{"compound": "Pt₇Ag₅", "space_group": "C2/m", "system": "V_Pt× (next to 6 Ag and 6 Pt), 36-atom cell, Ag-rich", "method": "HSE06", "remark": "doubtful: it includes the strain energy of another functional's geometry", "energy of formation [eV]": 1.66}
{"compound": "KMnCl₃", "space_group": "P2₁/m", "system": "Mnᵢ×, 30-atom cell, from the pure elements", "method": "r2SCAN", "remark": "not the ground state", "energy of formation [eV]": 2.63}
{"compound": "HfZrMoN₃", "space_group": "P6̄m2", "system": "V_N× (next to 3 Hf and 3 Zr), 48-atom cell, from the pure elements", "method": "r2SCAN", "energy of formation [eV]": 3.62}
{"compound": "IrWO₅", "space_group": "Amm2", "system": "V_Ir×, 28-atom cell, from the pure elements", "method": "mBEEF", "remark": "doubtful: it includes the strain energy of another functional's geometry", "energy of formation [eV]": 1.30}
{"compound": "Ta₂RuNiSi₂", "space_group": "R3m", "system": "V_Ta× (next to 1 Ni and 3 Ru), 24-atom cell, from the pure elements", "method": "r²SCAN+rVV10", "energy of formation [eV]": 3.09}
{"compound": "TaNb₂ReS₈", "space_group": "Imm2", "system": "V_S× (site 2 of 4), 24-atom cell, from the pure elements", "method": "rVV10", "energy of formation [eV]": 2.58}
{"compound": "Mg₃Y₃IrAgCu", "space_group": "P3", "system": "V_Mg×, 27-atom cell, from the pure elements", "method": "HSE06", "remark": "doubtful: it includes the strain energy of another functional's geometry", "energy of formation [eV]": 1.39}
{"compound": "ScAg2Sb", "space_group": "P4/mmm", "system": "neutral Ag-on-Sc antisite, 32-atom cell, from the pure elements", "method": "r2SCAN", "energy of formation [eV]": 2.71}
{"compound": "Pd₆Ga₈Al", "space_group": "R3̄", "system": "V_Pd×, 30-atom cell, from the pure elements", "method": "HSE06", "remark": "doubtful: it includes the strain energy of another functional's geometry", "energy of formation [eV]": 2.20}
{"compound": "Ba₃As₂P", "space_group": "P6̄2m", "system": "Oᵢ×, 36-atom cell, from the pure elements", "method": "optB88-vdW", "remark": "doubtful: it includes the strain energy of another functional's geometry", "energy of formation [eV]": -3.55}
{"compound": "Ga2Al2PAs3", "space_group": "Pmm2", "system": "neutral Ga vacancy (next to 2 As and 2 P), 32-atom cell, from the pure elements", "method": "PBEsol", "energy of formation [eV]": 4.01}
{"compound": "La₂Pd₃AlSi₄", "space_group": "P4̄m2", "system": "Hᵢ×, 40-atom cell, from the pure elements", "method": "HSE06", "remark": "doubtful: it includes the strain energy of another functional's geometry", "energy of formation [eV]": 0.57}